Simulation summary

* Zn2SnAs3 [Cc]: SOGGA11 density of states within about 0.4 eV of the Fermi level 0.382 states/eV per atom
* BaSr2Y3Ag3In3 [Imm2]: DFT (PBEsol) density of states within about 0.4 eV of the Fermi level 0.679 states/eV per atom, energy of mixing from SrYAgIn and BaYAgIn in the F-43m structure 3.195 meV/atom